compound & space group & system & method & remark & result \\
\hline
In3Te2S & - & atomically thin sheet & HSE06@PBE & - & theoretical VBM–CBM gap 2.5 eV \\
monoclinic SnGeO4 & P21/c & (010)-oriented surface, d_slab = 7.0 Å & PBE0@PBE & - & VBM depth below vacuum 9.7 eV \\
orthorhombic Al2Ga2PAs3 & Amm2 & - & DFT-PBEsol & - & lattice parameter a 3.973 Å; b 7.945 Å; cell parameter along the c axis 11.23 Å; density 4.209 g/cc; nearest-neighbor distance averaged over all atoms 2.412 Å; average distance d_avg from Ga to the 4 nearest atoms 2.432 Å \\
monoclinic ZrSnSe4 & P2/m & point defect Bi_{Sn}, site fraction 1/4 & DFT (LDA) & doubtful & density of electronic states g(E) within roughly 0.4 eV on either side of the Fermi level 0.284 states/eV per atom \\
VW2 & - & (001) film, about 13 Å thick ({110} on the underlying cubic axes), with Mo for the outermost W & DFT-PBEsol & - & nearest-neighbor distance averaged over all atoms 2.569 Å; thickness excluding van der Waals radii 10.53 Å; minimum distance d_min from a substitution site to any atom in the rest of the slab 2.529 Å \\
β-AlNi & - & point defect Ga_{Al}, site fraction 1/16 & AM05 & - & density of electronic states g(E) within roughly 0.4 eV on either side of the Fermi level 0.446 states/eV per atom \\
trigonal SnSi4C3Ge2 & P3m1 & point defect Ga_{Si} (site 4 of 4), 25% Ga doping & WC & - & density of electronic states g(E) within roughly 0.4 eV on either side of the Fermi level 0.140 states/eV per atom \\
trigonal In2AlP3 & P-3m1 & point defect Vac_{In}^0, 24 atoms/cell & DFT-PBEsol & - & mean outward relaxation of the nearest neighbours around the defect 0.043 Å; maximum displacement of a host atom from its unrelaxed position 0.099 Å \\